DFT-r2SCAN gives SnTiBiLiO$_{6}$ (R3) (+1.5% uniaxial strain along [11-20]) a calculated VBM–CBM gap of 2.61 eV.

r2SCAN+rVV10 predicts that Hf$_{4}$CN$_{3}$ (R-3m) has a calculated VBM–CBM gap of 0.00 eV.